{"formula": "β-Si3N4(0001) with 6.0 F and 6.0 NH per nm²", "case": "etch step (*N)SiF3 + HF(g) + NH3(g) → *NH + NH3(g) + SiF4(g) (HF breaking the last Si-N back bond, with NH3 as the proton's relay; once the site has reacted with 2 HF), 1.50 nm² cell", "xc": "r2SCAN+rVV10", "length of the newly formed N–H bond in the product [Å]": 1.01}